Simulation summary

When interstitial oxygen paired with a hydrogen interstitial defect (Oᵢ–Hᵢ) in alpha-Al₂O₃ (most favourable atomic arrangement for each defect charge) is calculated with DFT-HSE06 (remark: not checked against measurements), the relaxation volume for q = +1, E_F at the VBM is 11.1 Å³, the relaxation volume in charge state +1 with the Fermi level at the conduction band minimum is 19.3 Å³, the slope of defect formation energy vs. (001) biaxial tensile strain, charge state +1, Fermi level at VBM is -226 meV/%, the minimum ∂E_form/∂ε over orientations, uniaxial tension along [100] with lateral relaxation, charge state +1, Fermi level at E_v is -136 meV/% and the strain coefficient of the formation energy (tension positive) for uniaxial loading along [100] with free lateral relaxation, most positive over orientations, charge +1, Fermi level at E_V is -10 meV/%.
When an osmium interstitial defect (Osᵢ) in diamond cubic Si (No. 227) (most favourable atomic arrangement for each defect charge) is calculated with DFT-r2SCAN, the relaxation volume for q = +1, E_F at the VBM is 1.7 Å³, the relaxation volume in charge state +1 with the Fermi level at the conduction band minimum is -1.2 Å³, the biaxial strain coefficient of the defect formation energy ((001) plane, tensile positive), lowest value over all orientations, charge state +1, Fermi energy at the valence-band edge is -27 meV/%, the largest (most positive) strain derivative of the formation energy among defect orientations, (001) biaxial tension, charge state +1, Fermi level at the valence band maximum is 15 meV/%, the minimum ∂E_form/∂ε over orientations, uniaxial tension along [110] with lateral relaxation, charge state +1, Fermi level at E_v is -13 meV/% and the strain coefficient of the formation energy (tension positive) for uniaxial loading along [110] with free lateral relaxation, most positive over orientations, charge +1, Fermi level at E_V is 7 meV/%.
When a vanadium interstitial defect in zincblende GeSi (No. 216) (ordered alloy, lowest-energy configuration for each charge state) is calculated with DFT-HSE06 (remark: the spin is unsure; not checked against measurements), the relaxation volume for q = +1, E_F at the VBM is 9.9 Å³, the relaxation volume in charge state +1 with the Fermi level at the conduction band minimum is 7.1 Å³, the biaxial strain coefficient of the defect formation energy ((001) plane, tensile positive), lowest value over all orientations, charge state +1, Fermi energy at the valence-band edge is -82 meV/%, the largest (most positive) strain derivative of the formation energy among defect orientations, (001) biaxial tension, charge state +1, Fermi level at the valence band maximum is -61 meV/%, the minimum ∂E_form/∂ε over orientations, uniaxial tension along [110] with lateral relaxation, charge state +1, Fermi level at E_v is -39 meV/% and the strain coefficient of the formation energy (tension positive) for uniaxial loading along [110] with free lateral relaxation, most positive over orientations, charge +1, Fermi level at E_V is -29 meV/%.
We ran DFT-r2SCAN on a hydrogen interstitial defect paired with titanium on the aluminum site (Hᵢ–Ti_{Al}) in 2H-AlN (most favourable atomic arrangement for each defect charge) (remark: not checked against measurements) and found that its relaxation volume for q = -1, E_F at the VBM is 8.4 Å³, its relaxation volume in charge state -1 with the Fermi level at the conduction band minimum is 1.6 Å³, its slope of defect formation energy vs. (001) biaxial tensile strain, charge state -1, Fermi level at VBM is -267 meV/% and its strain sensitivity of the charged-state formation energy at the VBM, q = -1, uniaxial tensile stress along [100], signed per unit tensile strain is -95 meV/%.
When interstitial palladium (Pdᵢ) in AlPd (No. 198) (non-split, open-site interstitial, lowest E_f of those found) is calculated with DFT-r2SCAN, the point-defect relaxation volume from a 128-site supercell calculation is 24.2 Å³ and the Bader charge of the Pd interstitial is -1.66 e.
We ran DFT-r2SCAN on a nickel interstitial defect (Niᵢ) in 4H-CSi (at the global minimum of its migration energy profile) (remark: not checked against measurements) and found that its V_rel (q = 0) is 8.6 Å³.
We ran DD-r²SCAN on tin on the hafnium site paired with fluorine on the oxygen site (SnHf–FO) in monoclinic HfO₂ (most favourable atomic arrangement for each defect charge) (remark: not checked against measurements) and found that its relaxation volume for q = -1, E_F at the VBM is 14.8 Å³, its relaxation volume in charge state -1 with the Fermi level at the conduction band minimum is 13.6 Å³, its slope of defect formation energy vs. (001) biaxial tensile strain, charge state -1, Fermi level at VBM is -215 meV/% and its strain sensitivity of the charged-state formation energy at the VBM, q = -1, uniaxial tensile stress along [100], signed per unit tensile strain is -128 meV/%.
When arsenic on the nitrogen site (AsN) in wurtzite GaN (most favourable atomic arrangement for each defect charge) is calculated with DFT-r2SCAN (remark: not checked against measurements), the relaxation volume for q = +1, E_F at the VBM is 17.3 Å³, the relaxation volume in charge state +1 with the Fermi level at the conduction band minimum is 23.0 Å³, the slope of defect formation energy vs. (001) biaxial tensile strain, charge state +1, Fermi level at VBM is -308 meV/%, the minimum ∂E_form/∂ε over orientations, uniaxial tension along [100] with lateral relaxation, charge state +1, Fermi level at E_v is -125 meV/% and the strain coefficient of the formation energy (tension positive) for uniaxial loading along [100] with free lateral relaxation, most positive over orientations, charge +1, Fermi level at E_V is -62 meV/%.
We ran DD-r²SCAN on nickel on the boron site (NiB) in cubic BN (most favourable atomic arrangement for each defect charge) (remark: not checked against measurements) and found that its relaxation volume for q = -1, E_F at the VBM is 9.7 Å³, its relaxation volume in charge state -1 with the Fermi level at the conduction band minimum is 9.1 Å³, its slope of defect formation energy vs. (001) biaxial tensile strain, charge state -1, Fermi level at VBM is -389 meV/%, its minimum ∂E_form/∂ε over orientations, uniaxial tension along [110] with lateral relaxation, charge state -1, Fermi level at E_v is -220 meV/% and its strain coefficient of the formation energy (tension positive) for uniaxial loading along [110] with free lateral relaxation, most positive over orientations, charge -1, Fermi level at E_V is -173 meV/%.
When a substitutional fluorine impurity (FC) in diamond (C) (most favourable atomic arrangement for each defect charge) is calculated with DFT-HSE06, the V_rel (q = 0) is 6.9 Å³, the strain derivative of the formation energy in charge state 0 under tensile biaxial strain in the (001) plane is -358 meV/%, the dE_f/dε for uniaxial stress ∥ [110] (ε > 0 in tension, q = 0, min. over orientations) is -206 meV/% and the strain derivative of the defect formation energy for uniaxial stress along [110] (tensile strain positive), charge state 0, maximum over defect orientations is -148 meV/%.
When molybdenum on the zirconium site (MoZr) in rocksalt NZr (No. 225) is calculated with DFT-PBEsol (remark: not checked against measurements), the V_rel is -4.0 Å³, the rate of change of formation energy with (001) in-plane biaxial tensile strain is 108 meV/% and the strain coefficient of the formation energy for uniaxial stress along [100], tension positive is 45 meV/%.
When a nitrogen monovacancy paired with aluminum on the silicon site (VN–AlSi) in β-N₄Si₃ (No. 176) (most favourable atomic arrangement for each defect charge) is calculated with DFT-r2SCAN (remark: not checked against measurements), the relaxation volume for q = -1, E_F at the VBM is 2.0 Å³ and the relaxation volume in charge state -1 with the Fermi level at the conduction band minimum is -0.3 Å³.
When F on O's site next to F on O's site in cubic Y2O3 (Ia-3) (in its lowest form at each charge) is calculated with DD-r²SCAN (remark: not checked against measurements), the V_rel (q = 0) is 5.1 Å³, the lower bound over defect orientations of the formation energy change per unit tensile biaxial strain in the (001) plane, defect charge 0 is -64 meV/%, the biaxial strain coefficient of the defect formation energy ((001) plane, tensile positive), highest value over all orientations, charge state 0 is -38 meV/%, the dE_f/dε for uniaxial stress ∥ [110] (ε > 0 in tension, q = 0, min. over orientations) is -33 meV/% and the strain derivative of the defect formation energy for uniaxial stress along [110] (tensile strain positive), charge state 0, maximum over defect orientations is -8 meV/%.
We ran DFT-r2SCAN on gallium on the molybdenum site (GaMo) in tetragonal MoSi₂ (remark: not checked against measurements) and found that its V_rel is 5.1 Å³, its rate of change of formation energy with (001) in-plane biaxial tensile strain is -220 meV/% and its strain coefficient of the formation energy for uniaxial stress along [100], tension positive is -84 meV/%.
We ran DFT-HSE06 on N on O's site next to a vacancy of Ga in beta-Ga2O3 (C2/m) (in its lowest form at each charge) (remark: an unsure charge correction; not checked against measurements) and found that its relaxation volume for q = +4, E_F at the VBM is 4.8 Å³ and its relaxation volume in charge state +4 with the Fermi level at the conduction band minimum is 34.5 Å³.
When off-center substitutional Cl at the Si site in LaSi₂ (No. 141) is calculated with DFT-r2SCAN, the point-defect relaxation volume from a 216-site supercell calculation is 20.2 Å³, the nearest defect atom–La distance is 2.69 angstrom, the off-center displacement of the Cl defect atom is 1.25 angstrom and the Bader charge on the Cl point-defect atom is -0.80 e.
When carbon on the silicon site (CSi) in orthorhombic NiSi (No. 62) is calculated with DFT-PBEsol (remark: not checked against measurements), the V_rel is -5.4 Å³, the rate of change of formation energy with (001) in-plane biaxial tensile strain is 110 meV/% and the strain coefficient of the formation energy for uniaxial stress along [100], tension positive is 3 meV/%.
We ran DFT-r2SCAN on the Si vacancy at the (110) stacking fault in Si₂W (No. 139) (rigid-body shift (1/4)[11̄1]) and found that its relaxation volume far from the fault is -2.0 Å³.
When an oxygen monovacancy paired with gallium on the tin site (VO–GaSn) in rutile O₂Sn (No. 136) (most favourable atomic arrangement for each defect charge) is calculated with HSEsol (remark: not checked against measurements), the relaxation volume for q = +1, E_F at the VBM is -3.7 Å³, the relaxation volume in charge state +1 with the Fermi level at the conduction band minimum is 4.9 Å³, the slope of defect formation energy vs. (001) biaxial tensile strain, charge state +1, Fermi level at VBM is 83 meV/% and the strain sensitivity of the charged-state formation energy at the VBM, q = +1, uniaxial tensile stress along [100], signed per unit tensile strain is 17 meV/%.
We ran DFT-HSE06 on an indium monovacancy paired with silicon on the gallium site (VIn–SiGa) in GaInO₄Zn (No. 10) (ordered cations, ground-state configuration in each charge state) (remark: not checked against measurements) and found that its relaxation volume for q = -2, E_F at the VBM is -2.7 Å³, its relaxation volume in charge state -2 with the Fermi level at the conduction band minimum is -10.1 Å³, its slope of defect formation energy vs. (001) biaxial tensile strain, charge state -2, Fermi level at VBM is 78 meV/% and its strain sensitivity of the charged-state formation energy at the VBM, q = -2, uniaxial tensile stress along [100], signed per unit tensile strain is 19 meV/%.
We ran DFT-PBEsol on a hydrogen interstitial defect (Hᵢ) in zincblende SZn (at the global minimum of its migration energy profile) (remark: not checked against measurements) and found that its relaxation volume for q = -1, E_F at the VBM is 2.4 Å³ and its relaxation volume in charge state -1 with the Fermi level at the conduction band minimum is -6.3 Å³.
We ran DD-r²SCAN on a hydrogen interstitial defect paired with a hydrogen interstitial defect (Hᵢ–Hᵢ) in diamond-cubic Ge (most favourable atomic arrangement for each defect charge) and found that its V_rel (q = 0) is 6.5 Å³, its lower bound over defect orientations of the formation energy change per unit tensile biaxial strain in the (001) plane, defect charge 0 is -42 meV/%, its biaxial strain coefficient of the defect formation energy ((001) plane, tensile positive), highest value over all orientations, charge state 0 is -38 meV/%, its dE_f/dε for uniaxial stress ∥ [110] (ε > 0 in tension, q = 0, min. over orientations) is -20 meV/% and its strain derivative of the defect formation energy for uniaxial stress along [110] (tensile strain positive), charge state 0, maximum over defect orientations is -18 meV/%.
When a vacancy paired with a substitutional rhenium impurity (VMo–ReMo) in body-centered cubic Mo (at the global minimum of its migration energy profile) is calculated with DFT-PBEsol (remark: a rival form or path lies close; this method missed its lab check), the V_rel is -6.6 Å³.
We ran DFT-HSE06 on scandium on the magnesium site (ScMg) in MgO (No. 225) (most favourable atomic arrangement for each defect charge) (remark: not checked against measurements) and found that its relaxation volume for q = +1, E_F at the VBM is 4.4 Å³, its relaxation volume in charge state +1 with the Fermi level at the conduction band minimum is 14.8 Å³, its slope of defect formation energy vs. (001) biaxial tensile strain, charge state +1, Fermi level at VBM is -63 meV/% and its strain sensitivity of the charged-state formation energy at the VBM, q = +1, uniaxial tensile stress along [110], signed per unit tensile strain is -30 meV/%.